DFT results

K2TaO3F (space group I4mm)
functional: r²SCAN
atomic volume: 15.3 Å³ per atom